First-principles data

Formula  Symmetry  Case  Method  Result
Hf<sub>4</sub>ZnSn  C2/m  ε<sub>biax</sub> = +3% in the (001) plane  GGA-PBEsol  maximum distance from Sn to its first-shell neighbors 3.755 Å; perpendicular strain ε<sub>⊥</sub> along the (001) normal -2.569 %
SnSTe  P21/m  +2% biaxial strain in the (010) plane  PBE+D3(BJ)  maximum distance from Sn to its first-shell neighbors 2.982 Å; perpendicular strain ε<sub>⊥</sub> along the (010) normal -1.458 %
Sn<sub>3</sub>GeSi<sub>2</sub>N<sub>8</sub>  Pm  ε<sub>biax</sub> = -2.4% in the (001) plane  GGA-PBEsol  maximum distance from Sn to its first-shell neighbors 2.105 Å; perpendicular strain ε<sub>⊥</sub> along the (001) normal 1.754 %
SnGeSiS6  Cc  -2% biaxial strain in the (001) plane  r²SCAN  maximum distance from Sn to its first-shell neighbors 2.445 Å; perpendicular strain ε<sub>⊥</sub> along the (001) normal 1.752 %
Ca<sub>2</sub>AgSn  Amm2  ε_[001] = -0.8%, uniaxial  GGA-PBEsol  maximum distance from Sn to its first-shell neighbors 3.239 Å; average transverse strain 0.347 %
Ba<sub>2</sub>SnTiO<sub>6</sub>  Amm2  ε_[001] = +0.5%, uniaxial  GGA-PBEsol  maximum distance from Sn to its first-shell neighbors 2.079 Å; average transverse strain -0.091 %
AuCu3Sn4  P2/m  at 3 GPa  GGA-PBE  maximum distance from Sn to its first-shell neighbors 2.832 Å; volume change -3.582 %
SnSSe  P2<sub>1</sub>/m  ε<sub>biax</sub> = -1.6% in the (100) plane  PBE+D3(BJ)  maximum distance from Sn to its first-shell neighbors 2.703 Å
iron distannide (FeSn<sub>2</sub>)  Fmmm  -  GGA-PBE  maximum distance from Sn to its first-shell neighbors 3.481 Å
ordered SnS<sub>1.5</sub>Se<sub>0.5</sub>  Imm2  ε<sub>biax</sub> = +0.75% in the (001) plane  r²SCAN  maximum distance from Sn to its first-shell neighbors 2.709 Å; perpendicular strain ε<sub>⊥</sub> along the (001) normal -0.671 %
SnGe<sub>2</sub>Si<sub>3</sub>N<sub>8</sub>  Pm  ε_[010] = +1%, uniaxial  GGA-PBE  maximum distance from Sn to its first-shell neighbors 2.026 Å; average transverse strain -0.168 %
TaSn3Se8  P2/m  -1% biaxial strain in the (010) plane  r2SCAN+D3(BJ)  maximum distance from Sn to its first-shell neighbors 2.748 Å; perpendicular strain ε<sub>⊥</sub> along the (010) normal 0.359 %
ordered Sn<sub>0.5</sub>Ge<sub>0.5</sub>Se  Pmc2<sub>1</sub>  ε_[100] = -1%, uniaxial  rev-vdW-DF2  maximum distance from Sn to its first-shell neighbors 2.849 Å; average transverse strain 0.439 %
SnGe<sub>4</sub>SSe<sub>4</sub>  C2/m  ε<sub>biax</sub> = +1.5% in the (001) plane  GGA-PBEsol  maximum distance from Sn to its first-shell neighbors 2.928 Å; perpendicular strain ε<sub>⊥</sub> along the (001) normal -0.912 %
Sr<sub>3</sub>Ru<sub>2</sub>SnO<sub>9</sub>  Cmmm  -  GGA-PBE  maximum distance from Sn to its first-shell neighbors 2.054 Å
copper cobalt tin selenide (Cu<sub>2</sub>CoSnSe<sub>4</sub>)  C2  ε<sub>biax</sub> = +3% in the (001) plane  GGA-PBE  maximum distance from Sn to its first-shell neighbors 2.682 Å; perpendicular strain ε<sub>⊥</sub> along the (001) normal -2.402 %
TaSiCSn  Pmm2  ε<sub>biax</sub> = -0.8% in the (001) plane  GGA-PBEsol  maximum distance from Sn to its first-shell neighbors 2.162 Å; perpendicular strain ε<sub>⊥</sub> along the (001) normal 0.422 %
PtSn<sub>4</sub>  Ccce  ε<sub>biax</sub> = +1% in the (001) plane  GGA-PBEsol  maximum distance from Sn to its first-shell neighbors 3.048 Å; perpendicular strain ε<sub>⊥</sub> along the (001) normal -0.758 %
Ag<sub>2</sub>CuSn  Pmn2<sub>1</sub>  -  GGA-PBEsol  maximum distance from Sn to its first-shell neighbors 2.972 Å
ordered SnS<sub>0.5</sub>Se<sub>0.5</sub>  Amm2  at 2 GPa  rVV10  maximum distance from Sn to its first-shell neighbors 2.984 Å; volume change -4.927 %
Sn<sub>2</sub>ZnO<sub>3</sub>  C2/m  ε<sub>biax</sub> = +2% in the (001) plane  r²SCAN  maximum distance from Sn to its first-shell neighbors 2.219 Å; perpendicular strain ε<sub>⊥</sub> along the (001) normal -0.223 %
PbSnO<sub>2</sub>  Pma2  -  rev-vdW-DF2  maximum distance from Sn to its first-shell neighbors 2.412 Å
AuCuPb4Sn4  C2  +2% (001) biaxial strain  GGA-PBE  maximum distance from Sn to its first-shell neighbors 3.538 Å; perpendicular strain ε<sub>⊥</sub> along the (001) normal -1.883 %
PbSnTe2  Pmma  -1% biaxial strain in the (001) plane  r²SCAN  maximum distance from Sn to its first-shell neighbors 3.215 Å; perpendicular strain ε<sub>⊥</sub> along the (001) normal 1.196 %